Calculated properties

a-GeAsS (atomic ratio Ge:As:S = 22:41:37) was studied in r2SCAN+rVV10 (remark: a learned potential made the glass), where its mass density (ρ) equals 3.784 g cm⁻³, its Young's modulus E equals 25.6 GPa, its mean coordination number ⟨r⟩ equals 2.83, its bond length (mean) equals 2.368 Å and its formation energy equals -0.0830 eV atom⁻¹.